DFT results

compound & symmetry & functional & remark & highest-frequency Γ mode without LO–TO splitting [cm⁻¹] \\
\hline
AlO$_4$Sr$_2$ & I4/mmm, #139 & DFT (PBEsol) & without LO-TO splitting & 646 \\
Al$_5$Ni$_4$Ta & P4/mmm, #123 & DFT (PBEsol) & without LO-TO splitting & 364 \\
K3Na3Bi2 & P3m1 & PET-OMat-S (machine-learned potential) & without LO-TO splitting & 150 \\
AcOPZn & P4/nmm, #129 & DFT (PBEsol) & without LO-TO splitting & 443 \\
Na$_3$S$_4$Ta & I$\bar{4}$2m, #121 & DFT (PBEsol) & without LO-TO splitting & 434 \\
Co$_3$Pd$_2$Pt & C2/m, #12 & MACE-MPA-0 (machine-learned potential) & without LO-TO splitting & 223 \\
Ti4SiC2Sb & P-6m2 & DFT (PBEsol) & without LO-TO splitting & 628 \\
IrPdTe$_3$ & Cmc2$_1$, #36 & PET-OMat-S (machine-learned potential) & without LO-TO splitting & 187 \\